[r2SCAN molecular dynamics] graphite(0001), one impact of a neutral 48 eV Ar atom, incident along the normal, aimed at a point 0.1 Å from the middle of the widest gap between the top atoms, on a line that passes 1.32 Å from C at the top and 1.36 Å from C at the top, slab at 0 K, depths below the host's highest atom, negative above it (remark: one trajectory, not a mean): distance from the impinging particle to its closest neighbor after 57 fs of simulation time = 2.68 Å, distance from the impinging particle to its closest neighbor after 74.9 fs of simulation time = 2.52 Å, distance from the impinging particle to its closest neighbor after 86.1 fs of simulation time = 2.77 Å, distance from the impinging particle to its closest neighbor after 96.7 fs of simulation time = 3.09 Å, distance from the impinging particle to its closest neighbor after 107.6 fs of simulation time = 3.63 Å